First-principles data

[rev-vdW-DF2] CH2 adsorbed on Ir(111) precovered with 3.1 acac per nm², 1.61 nm² cell, acac: acetylacetonate (remark: the layer rearranges into a lower form than its reference; the layer has a lower arrangement that the search missed; the search may have missed a lower arrangement of the layer): shortest bond from adsorbate C to surface Ir = 2.02 Å, shortest bond from adsorbate H to surface Ir = 1.79 Å, longest C-H bond length within the adsorbate = 1.25 Å